Simulation summary

Task: estimate the HISS result for Ga on Si's site in alpha-quartz SiO2 in P3221 (net spin 2 μB at charge +1 and 1 μB at charge 0, in a metastable form at charge 0) (remark: from an extrapolated curve; such barriers missed their lab check, and real ones can be far lower).
Answer: classical thermal barrier for hole capture from the 1D configuration-coordinate model, starting charge state 0 0.09 eV and Marcus-theory energy barrier to hole capture, initial charge 0 0.10 eV

Q: What does HSE06 give for a H interstitial defect in beta-Si$_{3}$N$_{4}$ (spin-polarized, total moment 0 μB at charge state +1 and 1 μB at charge state 0, not the lowest-energy structure but a metastable one at charge state 0) (remark: one charge is never the lowest (negative U); such barriers missed their lab check, and real ones can be far lower)?
A: The classical thermal barrier for hole capture from the 1D configuration-coordinate model, starting charge state 0 is 1.60 eV.

Q: What does DD-r2SCAN give for interstitial C in monoclinic HfO2 in P21/c (net spin 0 μB at charge +4 and 1 μB at charge +3, in a metastable form at charge +3) (remark: one charge is never the lowest (negative U); from an extrapolated curve; such barriers missed their lab check, and real ones can be far lower)?
A: The ΔE$_{b}$ for electron capture, q = +4 (classical, from potential energy curves along the configuration coordinate) is 0.05 eV and the Marcus electron-capture barrier, q = +4 is 0.03 eV.

Q: What does HSE06 give for Ge on Si's site next to a vacancy of Si in diamond cubic Si in Fd-3m (net spin 0 μB at charge 0 and 1 μB at charge -1, in a metastable form at charge -1) (remark: the spin is unsure; from an extrapolated curve; such barriers missed their lab check, and real ones can be far lower)?
A: The ΔE$_{b}$ for electron capture, q = 0 (classical, from potential energy curves along the configuration coordinate) is 0.05 eV and the classical thermal barrier for hole capture from the 1D configuration-coordinate model, starting charge state -1 is 0.73 eV.

Task: estimate the HSE06 result for F replacing C in 4H-SiC in No. 186 (cubic-like C lattice site (k), N↑ − N↓ = 1 at charge 0 and 0 at charge -1 (moments in μB), local-minimum but not lowest-energy structure at charge -1) (remark: such barriers missed their lab check, and real ones can be far lower).
Answer: ΔE$_{b}$ for electron capture, q = 0 (classical, from potential energy curves along the configuration coordinate) 0.10 eV and Marcus electron-capture barrier, q = 0 0.10 eV

Task: estimate the DD-r2SCAN result for Cd replacing Ga in wurtzite GaN in No. 186 (total magnetic moment 1 μB for q = 0 and 0 μB for q = -1) (remark: from an extrapolated curve; such barriers missed their lab check, and real ones can be far lower).
Answer: classical thermal barrier for hole capture from the 1D configuration-coordinate model, starting charge state -1 0.10 eV and Marcus-theory energy barrier to hole capture, initial charge -1 0.05 eV

Q: What does HSE06 give for a pair made of an O vacancy and Sn replacing Ga in InGaZnO$_{4}$ in No. 10 (ordered cation arrangement, at the O site with 1 Ga and 3 In nearest neighbours, mean distance 2.15 Å, net magnetization 0 μB in charge state +3 and 1 μB in charge state +2, metastable structure in charge state +2) (remark: one charge is never the lowest (negative U); the pair isn't bound at some charges; one vibration describes it poorly; such barriers missed their lab check, and real ones can be far lower)?
A: The classical thermal barrier for hole capture from the 1D configuration-coordinate model, starting charge state +2 is 0.00 eV.

Task: estimate the HSE06 result for substitutional Rh in diamond-cubic Ge in No. 227 (total magnetic moment 1 μB for q = 0 and 0 μB for q = -1) (remark: from an extrapolated curve; such barriers missed their lab check, and real ones can be far lower).
Answer: classical thermal barrier for hole capture from the 1D configuration-coordinate model, starting charge state -1 0.12 eV

Task: estimate the HISS result for Cu replacing Hf in ordered Hf$_{0.5}$Zr$_{0.5}$O$_{2}$ in No. 7 (total magnetic moment 3 μB for q = 0 and 2 μB for q = -1) (remark: the same atoms are lower as another defect; the spin is unsure; a lower electronic state was found; a real capture probably passes through an excited state; the host also self-traps holes; from an extrapolated curve; such barriers missed their lab check, and real ones can be far lower).
Answer: classical thermal barrier for hole capture from the 1D configuration-coordinate model, starting charge state -1 0.01 eV

Q: What does r2SCAN give for a N interstitial defect in beta-Ga$_{2}$O$_{3}$ in No. 12 (spin-polarized, total moment 0 μB at charge state +3 and 1 μB at charge state +2, not the lowest-energy structure but a metastable one at charge state +3) (remark: the same atoms are lower as another defect; the host also self-traps holes; such barriers missed their lab check, and real ones can be far lower)?
A: The classical thermal barrier for hole capture from the 1D configuration-coordinate model, starting charge state +2 is 0.19 eV and the Marcus-theory energy barrier to hole capture, initial charge +2 is 0.18 eV.

Q: What does r2SCAN give for a vacancy of Si in zinc-blende SiGe in F-43m (an ordered alloy, net spin 3 μB at charge -1 and 2 μB at charge -2) (remark: the spin is unsure; from an extrapolated curve; such barriers missed their lab check, and real ones can be far lower)?
A: The classical thermal barrier for hole capture from the 1D configuration-coordinate model, starting charge state -2 is 0.54 eV.

Q: What does r2SCAN give for a F interstitial defect in monoclinic ZrO$_{2}$ (spin-polarized, total moment 1 μB at charge state 0 and 0 μB at charge state -1, not the lowest-energy structure but a metastable one at charge state -1) (remark: from an extrapolated curve; such barriers missed their lab check, and real ones can be far lower)?
A: The ΔE$_{b}$ for electron capture, q = 0 (classical, from potential energy curves along the configuration coordinate) is 0.31 eV and the Marcus electron-capture barrier, q = 0 is 0.49 eV.